First-principles data

When Br_Ni in NiSi(111) (Ni/Si-terminated, site depth 4.0 Å) (b < a < c setting) is calculated with RPBE on rescaled rev-vdW-DF2 geometries (remark: the same calculation in rev-vdW-DF2 missed its lab check on pure metals; metastable, as a structure with a displaced host atom lies over 1 eV lower), the E_sub (Br from HBr(g) − ½ H2(g), Ni to FM bulk Ni) is 5.68 eV.

We ran r2SCAN+rVV10 on rescaled rev-vdW-DF2 geometries on Ni in place of one Rh atom 4.5 Å below the stepped Rh(211) surface (remark: the same calculation in rev-vdW-DF2 missed its lab check on pure metals; the slab may have a lower magnetic state) and found that its Ni-for-Rh replacement energy (reference states: ferromagnetic solid for Ni, elemental solid for Rh) is 0.29 eV.

We ran RPBE on rescaled rev-vdW-DF2 geometries on W_Si in TiSi2(111) (C54 phase, Si termination, depth 0.6 Å) (indexed with a < b < c) (remark: the same calculation in rev-vdW-DF2 missed its lab check on pure metals; the clean surface is partly reconstructed) and found that its substitutional formation energy E_form (W supplied by solid tungsten, Si removed to solid silicon) is 2.58 eV and its segregation energy E_seg with respect to the same type of site at a depth of 4.4 Å (negative if this site is favoured) is 0.69 eV.

When Sn_W in W(100) (site depth 4.6 Å) is calculated with rev-vdW-DF2 (remark: this method missed its lab check on pure metals), the substitutional energy of Sn at the W site (reference states: crystalline α-Sn and W) is 2.14 eV.

We ran BEEF-vdW on rescaled rev-vdW-DF2 geometries on C_Ir in the outermost atomic layer of Ir(111) (C does not stay on-site when relaxed) (remark: the same calculation in rev-vdW-DF2 missed its lab check on pure metals; metastable, as the impurity lies lower away from the site) and found that its E_sub (C from CH4(g) − 2 H2(g), Ir to Ir(s)) is 3.72 eV and its segregation energy E_seg with respect to the same type of site at a depth of 4.4 Å (negative if this site is favoured) is -0.80 eV.

When In_Cu in Cu(100) (site depth 3.6 Å) is calculated with rev-vdW-DF2 (remark: this method missed its lab check on pure metals), the E_form(In_Cu) with respect to InH3(g) − 3/2 H2(g) and solid Cu is -1.75 eV and the segregation energy E_seg with respect to the same type of site at a depth of 5.4 Å (negative if this site is favoured) is 0.00 eV.

We ran RPBE on rescaled rev-vdW-DF2 geometries on Cl in place of one N atom in the top plane of the N-terminated ε-TaN(10-11) surface (Cl does not stay on-site when relaxed) (remark: the same calculation in rev-vdW-DF2 missed its lab check on pure metals; metastable, as the impurity lies lower away from the site) and found that its substitution energy (Cl taken from gaseous HCl minus ½ H2, N returned to gaseous NH3 minus 3/2 H2) is 0.00 eV and its segregation energy E_seg with respect to the same type of site at a depth of 4.8 Å (negative if this site is favoured) is -5.77 eV.

We ran rev-vdW-DF2 on one nitrogen atom incorporated in MnP-type RhSi at the rhodium lattice site 0.5 Å below the (011) surface terminated by silicon (indexed with b < a < c, N off-site after relaxation) (remark: this method missed its lab check on pure metals) and found that its E_form(N_Rh) with respect to NH3(g) − 3/2 H2(g) and solid Rh is 2.68 eV and its segregation energy E_seg with respect to the same type of site at a depth of 3.3 Å (negative if this site is favoured) is -0.50 eV.